| Formula | System | Functional | Remark | N absorption energy E_abs referenced to gas-phase NH₃ − 3/2 H₂ (negative values are exothermic) [eV] | Energy difference ΔE with respect to N at the surface adsorption site [eV] |
|---|---|---|---|---|---|
| interstitial nitrogen just below the ruthenium (0001) surface | areal nitrogen concentration 1.7 nm⁻², lowest-energy configuration with the atom in the first 2.15 Å below the surface | RPBE on rescaled rev-vdW-DF2 geometries | the same calculation in rev-vdW-DF2 missed its lab check on pure metals | 2.32 | 2.31 |